Calculated properties

r2SCAN+rVV10//rev-vdW-DF2 predicts that the reaction Si(CH3)3(OC(CF3)(CHC(CF3)(O)))* → hfac* + Si(CH3)3* on Cu(111) (hfac: hexafluoroacetylacetonate) (remark: not checked against measurements) has a ΔE of reaction with adsorbates at infinite separation of 0.57 eV.
RPBE//rev-vdW-DF2 predicts that the reaction MoOI4* → MoI4* + O* on Si-terminated Mo3Si(110) (remark: this method puts whole depositions too far uphill) has a ΔE of reaction with adsorbates at infinite separation of -0.32 eV.
rev-vdW-DF2 predicts that the reaction Ir(MeCp)(chd)* → Ir(cyclo[C(CH2)CHCHCHCH])(chd)* + H* on Ir(211) (chd: 1,3-cyclohexadiene) (remark: this method puts whole depositions too far uphill; a pose with a barely broken bond is lower) has a ΔE of reaction with adsorbates at infinite separation of -1.13 eV.
rev-vdW-DF2//r2SCAN+rVV10 predicts that the reaction NMe2* + H* → HNMe2 (ligand's removal by adsorbed hydrogen; following HNMe2 → NMe2* + H*) on clean molybdenum (110) surface (1.12 nm² supercell) (remark: not checked against measurements; its electronic state is in doubt) has a pre-desorption reaction energy (to adsorbed products) of 0.79 eV and a ΔE_des of the gaseous product of 1.31 eV.